DFT results

When monoclinic Ba1 I4 V1 (space group P2/m) is calculated with BEEF-vdW, the bulk modulus is 10 GPa.

We ran r2SCAN meta-GGA on rhombohedral Co2 Fe3 Ga3 (space group R3m) (at 3 GPa) and found that its density of states within about 0.2 eV of the Fermi level is 0.761 states/eV per atom, its spin polarisation near the Fermi level is -53.52 % and its largest spin moment on one atom is 2.783 μB.

When Ti2CrIr2CuGa2 (space group P-4m2) is calculated with r2SCAN meta-GGA (remark: doubtful: it includes the strain energy of another functional's geometry), the energy of formation is -0.60 eV per atom.

When Mg5Ag6Al (space group Immm) (on the lattice of Mg5Ag6In) is calculated with HISS, the theoretical band gap is 0.00 eV.